First-principles data

Crystal & Symmetry & System & Method & dNN(Pb–N) at q = +3 [Å] & Δr(Pb) from the lattice site, q = +3 [Å] & dNN(Pb–N) at q = -1 [Å] & Δr(Pb) from the lattice site, q = -1 [Å] & dNN(Pb–N) at q = -3 [Å] & Δr(Pb) from the lattice site, q = -3 [Å] \\
\hline
Ta3N5 & Cmcm & Pb on Ta's site, on the 8f site with 6 N neighbours at a mean 2.09 Å & DFT (r2SCAN) & 2.11 & 1.73 & 2.06 & 0.14 & 2.16 & 0.28 \\